DFT results

## germanium disulphide (No. 43), substitutional Si on the S site (Si_S) (site 2 of 3), 1 out of 24
DFT (PBEsol) results
unit cell dimension a: 10.97 Å
b: 21.99 Å
c-axis lattice parameter: 8.325 Å
mean dopant-site bond length (CN = 2): 2.404 Å
relative change in volume per atom: 1.264 %